First-principles data

formula & space group & case & functional & remark & result \\
\hline
hexagonal Ga1 V1 Zn1 & P6$_{3}$/mmc, #194 & at p = 6 GPa & PBEsol+SOC & - & magnetization M 0.33 μ_B/atom \\
tetragonal C2 Fe1 Lu1 & P4/nmm, #129 & - & r2SCAN & - & ρ 9.552 g/cc; mean nearest-neighbour distance 1.814 Å; cell length a 3.411 Å; cell length c 7.616 Å; average of the 4 shortest interatomic distances from the Fe site 2.142 Å \\
rhombohedral Cr1 F6 Sb1 & R$\bar{3}$, #148 & - & HSE06 & doubtful: it relaxed to a cell whose proportions differ from the given one's by over 8% & magnetization M 0.38 μ_B/atom \\
TiCoPtAl & F-43m & -1.2% uniaxial strain along [001] & r2SCAN+rVV10 & - & density of electronic states g(E) within roughly 0.2 eV on either side of the Fermi level 0.200 states/eV per atom; ⟨v$_{F}$⟩ 2.894 10⁵ m/s; near-E$_{F}$ spin polarization 83.60 %; largest local spin magnetic moment μ$_{spin}$ 1.680 μB; strain energy 0.996 meV atom⁻¹; σ (uniaxial, tension positive) -1.868 GPa \\